Crystal, Space group, System, Method, Remark, Result
aqueous cleavage of the Si-H bond of Si(SiH3)3-H (a cluster model of silicon) by HF2⁻ with NH4⁺, -, "microsolvated by 3 additional H2O, c(preassociated etchant) = 1 mol/L, associative path", ωB97M-V/SMD//B3LYP-D4, this method missed its lab check, "overall free-energy barrier ΔG‡ (25 °C, largest climb from the reactants or any earlier minimum) 88.8 kJ mol⁻¹; base-10 logarithm of the per-bond Eyring rate in s⁻¹ at 25 °C and a pre-associated etchant concentration of 1 mol L⁻¹ -2.8"
free-standing (011) slab of polar orthorhombic (Pca21) HfO₂ with 8 cation layers, -, "clean slab at -1.5% equibiaxial strain, polar axis along [001], surfaces named for the initial (as-cut) polarization direction", one-shot HSE06 on r2SCAN+rVV10 orbitals and geometries, "not checked against measurements; the film left that phase as it relaxed, and what it became depends on the search", "surface excess energy per unit area, averaged over both sides and referenced to the equally strained crystal 1.279 J/m^2; ΔE vs. unstrained bulk m-phase (P21/c) 452.8 meV per cation"
hydroxylated w-ZnO(0001) with a bridging OH coverage of 5.6 nm⁻², -, "surface Zn atom (bonded to 4 O; 1.3 Å below the adsorbate-free surface's top heavy atom; one of 2 alike) beside reacted HBr (split into Br (on Zn) and H (on O)), surface concentration Γ = 0.92 nm⁻²", r2SCAN ΔSCF on r2SCAN+rVV10 geometries, "its lab check passed, but had no case like this; the slab has an unscreened polarization field; other products may be lower", screening component of the substrate-referenced zinc 2p3/2 binding-energy shift 0.20 eV
"dissociative electron ionisation of an isolated HfCl₄(OH₂) molecule into HfCl₃(OH₂)⁺, atomic chlorine and 2 outgoing electrons", -, -, PBE0-D3(BJ)//ωB97X-D3(BJ), not checked against measurements, thermochemical threshold at 0 K 11.16 eV
gas-phase dissociation SnMe2(OMe) → SnMe(OMe) + CH3, -, -, ωB97M-V//ωB97X-D3(BJ), not checked against measurements, dissociation energy at 0 K 1.25 eV
Sn_In with added H near the a-HfO₂/a-In₃GaZn₂O₈ interface, -, 6.6 Å from interface 1 on the amorphous In₃GaZn₂O₈ side, r2SCAN, one site in one model; not checked against measurements, "energy of reaction for passivation, atoms referenced to H₂ molecules, Fermi energy at midgap of a-In₃GaZn₂O₈ (negative = exothermic) -1.37 eV"
NiCl₂(101̄4), -, "reaction Ni(N2H4)2* + 2 Cl* → Ni vacancy + NiCl2(N2H4)2(g) at a top Ni atom (originally bonded to 5 Cl), lateral cell area of 1.44 nm²", rev-vdW-DF2//r2SCAN+rVV10, not checked against measurements; another spin state is close in energy, desorption energy (E_des) of the etch product 2.60 eV
3C-carborundum, No. 216, "Bᵢ defect, +1 charge state, 1 × 10²⁰ defects per cm³, at 300 K within the relaxation time approximation, excluding scattering by free carriers", HSE06 (partly with r2SCAN force constants) + T-matrix and Boltzmann transport, "the same calculation in r2SCAN missed its lab check on dopants that give free carriers; the defect's scattering is probably a little low; may not be converged in the phonon mesh; from a small supercell, whose images affect the defect strongly", upper cutoff frequency for 50% of the cumulative phonon thermal conductivity 3.6 THz; phonon mean-free-path threshold below which 50% of heat conduction occurs 1100 nm
reaction Ru(C2H5)Cp(CO)2* + O* → Ru(C2H4)Cp(CO)2* + OH* on Ru(10-15), -, -, rev-vdW-DF2, this method puts whole depositions too far uphill, energy of reaction with all species adsorbed separately -1.14 eV
hydroxylated low-quartz SiO₂(0001) with 9.7 geminal Si-OH per nm², -, "etch step (*O)2Si(OH)2 + H2O(g) → (*O)Si(OH)3 + *OH (H2O breaking the Si-O back bond), lateral cell area of 1.44 nm²", transition-state theory on ωB97M-V//r2SCAN+rVV10, r2SCAN+rVV10 missed its lab check on barriers, "log10 of the gas-surface reaction rate per open site in s⁻¹ at 1 Torr and 25 °C, gas phase as the initial state -22.8; log10 of the gas-surface reaction rate per open site in s⁻¹ at 1 Torr and 250 °C, gas phase as the initial state -12.2; log10 of the gas-surface reaction rate per open site in s⁻¹ at 1 Torr and 600 °C, gas phase as the initial state -6.4; common logarithm of the elementary-step rate constant in s⁻¹ at 25 °C, referenced to the adsorbed state -18.9; common logarithm of the elementary-step rate constant in s⁻¹ at 250 °C, referenced to the adsorbed state -5.6; common logarithm of the elementary-step rate constant in s⁻¹ at 600 °C, referenced to the adsorbed state 1.5"
"transition state in the aqueous oxidation of the Si-Si bond of SiH2-Si on an edge of a ten-atom cage cut from silicon and capped with H, as on a (100) face (a cluster model of silicon) by peracetic acid", -, "3 further explicit waters, etchant at 1 mol/L, one-step oxidation; at this point: 2 Si-O bonds form, Si-Si breaks, O-O breaks and H transfer", ωB97M-V/SMD//B3LYP-D4, -, Wiberg bond order between the central Si and the leaving Si 0.73; intrinsic atomic orbital (IAO) charge on the Si center 0.57 e; leaving-silicon IAO charge 0.01 e; WBI of the forming Si–O bond 0.44
"InGaZnO₄ (amorphous, low density, 4.75 g/cm³)", -, "11 O atoms (those within 4 Å of the defect) at interstitial H (charge -1; as H on metal; nearest metals Ga at 1.5 Å, In at 3.0 Å, Ga at 3.2 Å, Ga at 3.4 Å and Ga at 3.5 Å)", r2SCAN, "not checked against measurements; a learned potential made the glass; usually not the lowest form at this charge; without the cell's charged background, about 0.2 eV higher per unit of positive charge", average initial-state O 1s core-level binding energy shift relative to the same atoms in the defect-free structure -0.09 eV
"In-Ga-Zn oxide (amorphous, 1:3:2 metal atomic ratio)", -, "In atom (with a share of the trapped electrons; neighbours O at 2.09, 2.17, 2.25 and 2.40 Å; nearest metal Zn at 2.67 Å; 3.27 Å from the defect) at interstitial H (charge -1; as a hydroxyl; nearest metals Ga at 2.4 Å, Zn at 2.6 Å, In at 2.9 Å, Zn at 3.0 Å and Zn at 3.0 Å)", HSE06 ΔSCF on r2SCAN geometries, "not checked against measurements; a learned potential made the glass; metals trap two of the electrons, and in HSE06 such forms are almost never as stable as charge +1; includes a lasting rearrangement of the glass; without the cell's charged background, about 0.2 eV higher per unit of positive charge", XPS chemical shift ΔE_b of the In 3d level relative to its mean in the defect-free film -0.69 eV
"dissociative electron ionisation of an isolated TeO₂(OH)₂ molecule into TeO(OH)₂⁺, atomic oxygen and 2 outgoing electrons", -, -, ωB97M-V//ωB97X-D3(BJ), "not checked against measurements; unsure, as CCSD(T) disagrees", thermochemical threshold at 0 K 11.99 eV
the gas-phase dissociative ionization e⁻ + Hf(GeH3)Cl3 → Hf(GeH3)Cl2 + Cl⁺ + 2 e⁻, -, -, ωB97M-V//ωB97X-D3(BJ), not checked against measurements, thermochemical threshold at 0 K 18.40 eV
substitutional Mg at a site 1.8 Å below the Rh(100) surface, -, -, BEEF-vdW on rescaled rev-vdW-DF2 geometries, the same calculation in rev-vdW-DF2 missed its lab check on pure metals, "E_sub (Mg replacing Rh, solid Mg and Rh as references) -0.90 eV; energy of the impurity at this site relative to the same kind of site 3.7 Å deep (negative means more stable here) -0.19 eV"
amorphous In-Zn-O with In:Zn = 2:1, -, "In atom (neighbours O at 2.10, 2.14, 2.20, 2.23 and 2.25 Å; nearest metal In at 3.07 Å; 3.64 Å from the defect) at interstitial H (charge 0; as H on metal; nearest metals Zn at 1.7 Å, Zn at 2.4 Å, In at 2.8 Å, In at 3.1 Å and Zn at 3.2 Å)", LAK on r2SCAN geometries, a learned potential made the glass; the structure isn't a minimum in HSE06; this form is never the stable one in HSE06, N_s↑ − N_s↓ in the atom's PAW sphere -0.001 electrons; p contribution to the atom's net spin in its projector augmented-wave (PAW) sphere -0.001 electrons; d spin density integrated over the atom's PAW sphere 0.000 electrons
beta-tantalum hemihydride, -, -, rev-vdW-DF2, -, shortest H-H interatomic distance 2.924 Å; d_min(H-Ta) 1.934 Å; shortest Ta-Ta interatomic distance 2.819 Å
"dissociative electron ionisation of an isolated CH₂I molecule into CH₂⁺, atomic iodine and 2 outgoing electrons", -, -, PBE0-D3(BJ)//ωB97X-D3(BJ), not checked against measurements, thermochemical threshold at 0 K 13.34 eV
the gas-phase dissociative electron attachment e⁻ + InCpCl2 → InCpCl + Cl⁻, -, -, PBE0-D3(BJ)//ωB97X-D3(BJ), not checked against measurements, thermochemical threshold at 0 K 0.08 eV
"freestanding Hf₀.₅Zr₀.₅O₂ membrane with (011) faces and 7 cation layers, derived from the centrosymmetric Pbcn polymorph", -, "indices defined for lattice constants 4.9, 5.7, 5.2 Å, hafnium and zirconium occupying alternate planes, nothing adsorbed", r2SCAN+rVV10, not checked against measurements, surface energy γ (mean of both faces) 1.9 J/m^2; E − E(bulk monoclinic P21/c) 790.3 meV per cation; energy of the parent bulk crystal relative to the bulk monoclinic (P21/c) phase 131.9 meV per cation; abs(E_vac(top face) − E_vac(bottom face)) 0.25 eV
"a single Au adatom on bare NiSi(010), in the setting Pnma, whose b is the shortest axis", -, -, RPBE, "the same calculation in r2SCAN+rVV10 missed its lab check on metal adatoms; the thin slab distorts; the surface is metastable, as it has a lower form", adatom binding energy relative to the free atom (negative = bound) -2.997 eV
"AlMe3 adsorbed on Si(111), with one H on each top Si atom", -, "coverage 0.87 per nm², intact", RPBE-D3//r2SCAN+rVV10, "not checked against measurements; counts from the monomer, though the vapour can be largely dimers", ΔE_ads (negative means binding) -0.41 eV
HfO₂ (Pca2₁) doped with Sn at 18.8% of the cation sublattice, -, "fully relaxed Hf₂₆Sn₆O₆₄ supercell, one special quasi-random structure", PBEsol, "not checked against measurements; uncertain, as one strain is very soft", bulk modulus (Voigt–Reuss–Hill average) 166 GPa; polycrystalline shear modulus in the Hill approximation 100 GPa
"Pd in fcc Au: grain-boundary diffusion, Σ9 (221)[11̄0] symmetric tilt", -, -, RPBE, the same calculation in r2SCAN missed its lab check, segregation energy relative to the most stable site in bulk Au (negative = favourable) 0.03 eV
alpha-quartz germanium oxide, No. 152, "B_Ge defect, charge 0, spin 1/2, about C1 symmetry, nucleus: Ge with 4 O at 1.74 Å, 4.43 Å from the atom with the most spin", HSE06, the isotropic part lacks core polarization, isotropic component of the germanium-73 hyperfine tensor 0.79 MHz; ⁷³Ge dipolar hyperfine constant T (A∥ = a_iso + 2T) -0.01 MHz
"SiCl₄/GaSb(110), clean surface", -, "non-dissociative adsorption, θ = 0.63 nm⁻²", r2SCAN+rVV10, -, "surface deformation energy 0.01 eV; E(adsorbate in adsorbed geometry) − E(relaxed free adsorbate) 0.01 eV; interaction energy of the strained adsorbate and surface in the distortion/interaction analysis -0.45 eV; ΔE_c,nl on adsorption (nonlocal dispersion term) -0.31 eV; adsorption-induced change in zero-point energy 0.01 eV; highest normal-mode wavenumber of the adsorbate in the harmonic approximation 617 cm-1"
gaseous MoCl3(NCMe)2⁻, -, "quintet, in loosely held pieces, anion of: bis(acetonitrile)trichloromolybdenum", ωB97X-D3(BJ), -, zero-point energy E_ZP 2.646 eV
surface step TiF₄* + AlCl₃* → AlCl₃F* + TiF₃* on the aluminum-terminated (110) face of Al₃Ti, -, -, RPBE//rev-vdW-DF2, this method puts whole depositions too far uphill, energy of reaction with all species adsorbed separately 0.90 eV
β-Si3N4(0001) with 6.0 NH2 and 6.0 NH per nm², -, "band of the bend of NH bonded to two Si (mixed with the antisymmetric Si-N stretch of NH bonded to two Si; the higher in wavenumber of 2 such; one mode per cell) at the reacting site after the step N-H* + MoF6 → N-MoF5* + HF, 1.5 nm² cell", PBEsol, not checked against measurements; the product may have lower forms, per-cell infrared absorption intensity for light polarized normal to the surface 13 km/mol
baddeleyite (zirconium oxide), -, "Cl_O–Vac_Zr complex, energetically preferred configuration in each charge state", HSE06, its two charges lie on unlike sites or axes; not checked against measurements, E(1-/3-) - E_VBM 2.06 eV; pressure derivative of the (-1/-3) level position above the valence-band maximum 20 meV/GPa; pressure coefficient of the energy separation from the (-1/-3) level up to the CBM -24 meV/GPa
"In-Ga-Zn oxide (amorphous, 2:1:2 metal atomic ratio)", -, "Ga atom (bonded to 4 O at 1.83 to 1.92 Å), defect-free, melt-quenched sample 4", LAK on r2SCAN geometries, such values missed their lab check; a learned potential made the glass, ⁷¹Ga NMR quadrupolar coupling parameter C_Q 12.5 MHz